Simulation summary

Mg2AsBr (R3m), at 2 GPa
functional: PBE
theoretical Eg: 0.2 eV

Sn3Si2GeO12 (P2), at a pressure of 10 GPa
functional: LDA
theoretical Eg: 1.8 eV

Ga2InScO6 (R3), (0001)-plane biaxial strain: +2.25%
functional: GW (G₀W₀@PBE)
theoretical Eg: 3.9 eV

MoWCr2N4 (P3m1), (0001)-plane biaxial strain: +1.6%
functional: LDA
theoretical Eg: 0.0 eV

TaSr3LiO6 (R-3c)
functional: r²SCAN+D3(BJ)
theoretical Eg: 4.4 eV

MoWSe4, 2D sheet, in-plane uniaxial ε = +0.75%, ⊥ shortest lattice translation
functional: HSE06@PBE
theoretical Eg: 2.1 eV

In8IrLa2 (P4/mmm), (001)-plane biaxial strain: +1.2%
functional: PBEsol
theoretical Eg: 0.0 eV

Ti2SrBaO6 (R3m), (0001) in-plane biaxial strain of +2%, no out-of-plane cell relaxation
functional: r²SCANh
theoretical Eg: 3.6 eV
experimental value: Ba0.5Sr0.5TiO3 (alloy, Pm-3m): optical gap = 3.2 eV (film, spin-coated at 8000 rpm on Si, annealed at 850 C, Tauc plot from reflectance)